With PET-OMat-S (machine-learned potential), we obtain for Y$_2$AlN$_3$ in No. 71 (+2.4% biaxial strain in the (010) plane) a ΔE vs. the undeformed cell of 14.38 meV atom⁻¹ and a mean in-plane stress (negative in compression) of 7.007 GPa.
With LDA, we obtain for Ge in No. 166 (remark: doubtful) a N(E) within ~0.4 eV of E$_F$ of 0.554 states/eV per atom.
Calculations on Sc$_6$WO$_{12}$ in No. 148 (+1.8% shear strain between [1-100] and [0001]) with TPSSh yield a calculated minimum vertical band gap of 4.389 eV.
With GGA-PBEsol, we obtain for B$_2$AsP in No. 8 a static dielectric constant ε$_0$ of 10.